First-principles data

When In (Cmce) is calculated with LDA, the density of electronic states g(E) within roughly 0.4 eV on either side of the Fermi level is 0.285 states/eV per atom and the maximum zone-centre phonon frequency ω_max of the modelled cell is 163.8 cm^-1.
When an isolated sheet of SnSTe (-0.5% in-plane biaxial strain) is calculated with PBE, the computed energy gap is 0.00 eV.